Computed values

Mg6As2BiSb (space group Fmm2) | SCAN (remark: doubtful: it includes the strain energy of another functional's geometry) | formation energy -0.48 eV/atom
Nb4N5 (space group I4/m) | GGA-PBEsol (remark: doubtful: it includes the strain energy of another functional's geometry) | formation energy -1.23 eV/atom
PbSnSSe (space group R3m) | GGA-PBE | formation energy -0.48 eV/atom
lithium orthogermanate (space group Cmcm) | MACE-MPA-0 (machine-learned potential) | formation energy -2.11 eV/atom
Ti8C5 (space group R-3m) | GGA-PBEsol | formation energy -0.83 eV/atom
Ti4Ta2NbMoC8 (space group Pm) | LAK (remark: doubtful: it includes the strain energy of another functional's geometry) | formation energy -0.73 eV/atom
TiRuGe2O8 (space group Imm2) | r²SCAN (remark: doubtful: it includes the strain energy of another functional's geometry) | formation energy -2.04 eV/atom
MgSn3O4 (space group Amm2), free-standing 2D crystal, 1L nanosheet | MACE-MPA-0+D3(BJ) (machine-learned potential) | formation energy -1.58 eV/atom